First-principles data

* Zr3Ru (P4/mmm): r²SCAN average volume per atom 20.1 Å³ per atom
* intermetallic IrCuBe₂ (No. 123): r²SCAN electrical resistivity at 300 K 6.9 micro-ohm cm
* intermetallic LaTh (No. 227): PBEsol, quasi-harmonic to first order average linear thermal expansion coefficient at 300 K (PBEsol) 10.7 ×10⁻⁶ K⁻¹, DFT-PBEsol average linear TEC in the range 300–1000 K 11.2 ×10⁻⁶ K⁻¹, average Grüneisen parameter at 300 K (PBEsol) 0.97, αV BT (300 K, PBEsol) 1.32 MPa/K
* YAl₂SbSe₆ (No. 6): r2SCAN+rVV10 formation energy from the elements -1.08 eV/atom
* Ta4VWRu2 (I4/mmm): r2SCAN+rVV10 formation energy from the elements -0.33 eV/atom
* zinc titanium tungsten oxide ZnTiWO₆ (No. 146): HSE06 calculated direct gap Eg^dir 4.03 eV
* Pb3I2Br4 (P-3m1): r2SCAN+rVV10 average volume per atom 37.5 Å³ per atom
* palladium tin antimonide Pd₂SnSb (No. 187): PBEsol ρ_calc 9.47 g/cm^3, D(EF) 0.43 per eV per atom
* intermetallic LiPt₂Be (No. 187): r²SCAN average volume per atom 13.0 Å³ per atom
* BaPb₂(AsO₄)₂ (No. 166): r²SCAN effective mass of electrons 0.78 mₑ
* PdTe3Se2 (P-3m1): r2SCAN+rVV10 ρ_calc 7.17 g/cm^3, E_hull (compound itself excluded from the hull) 114 meV/atom, cohesive energy (E_coh) 2.96 eV/atom, D(EF) 0.43 per eV per atom
* RbBaCuZrO₄ (No. 129): r²SCAN average volume per atom 17.2 Å³ per atom
* BiSF (No. 31): vdW-DF-cx average volume per atom 17.8 Å³ per atom
* calcium titanium nitride CaTi₂N₃ (No. 164): r²SCAN average volume per atom 10.8 Å³ per atom
* TlBi₃O₄I₂ (No. 38), gap: HSE06, wavelength: 1550, thickness: 500: PBE with spin-orbit coupling, by independent particles and with the shift to HSE06's gap, at 1550 nm refractive index n at 1550 nm with SOC (below the direct band gap) 2.70, Δn at 1550 nm (with SOC, for hν < direct Eg) 0.243
* intermetallic Mg₂PdPt₄Zn₃ (No. 47): PBEsol magnetic moment 0.00 Bohr magnetons per atom
* LiTaOF₄ (No. 9): at 0 K, r2SCAN maximum clamped Pockels coefficient r^S 127.96 pm/V, constant-strain EO figure of merit n³r in the most favorable direction 784.2 pm/V, max. n³r^S/ε (ε parallel to the field) 16.87 pm/V
* sodium carbide NaC₈ (No. 191): r²SCAN formation energy from the elements 0.00 eV/atom
* Hf₃GeO₈ (No. 1): r²SCAN ρ_calc 9.17 g/cm^3, E_hull (compound itself excluded from the hull) 53 meV/atom, cohesive energy (E_coh) 7.07 eV/atom
* Nb₃SiB₅ (No. 189): r²SCAN solar absorption efficiency of a flat surface 25 %, plasmonic FOM (−Re ε/Im ε) at 633 nm 0.89, 633 nm reflectivity 73 %
* intermetallic RbIn₄ (No. 139): r²SCAN average volume per atom 31.1 Å³ per atom
* potassium mercury indium oxide KHg₂InO₄ (No. 12), gap: HSE06, wavelength: 589, thickness: 500: r2SCAN with independent particles and HSE06's gap, at 589 nm refractive index at 589 nm (for photon energies below the direct gap) 2.07, optical birefringence at λ = 589 nm (provided ħω is below the direct bandgap) 0.404
* BCN (No. 38), gap: HSE06, wavelength: 589, thickness: 500: r2SCAN with independent particles and HSE06's gap ε∞ (IPA) 6.88
* Sr2C7P (P-1): r²SCAN ρ_calc 3.11 g/cm^3, cohesive energy (E_coh) 6.38 eV/atom, D(EF) 0.21 per eV per atom